First-principles data

rMS-RPBEl run on B20 NiSi in P213, Fe substituting for Ni, 1 in 16 (remark: doubtful: it includes the strain energy of another functional's geometry) finished: substitutional energy = -0.6 eV